Within DFT-LDA, C5GeSi5Sn (P3m1) (+2.4% biaxial strain in (0001), no Poisson relaxation) is found to have a density of electronic states g(E) within roughly 0.4 eV on either side of the Fermi level of 0.162 states/eV per atom.

Mg2Y (P63/mmc) was studied in DFT-LDA, where its average volume per atom equals 25 Å3/atom.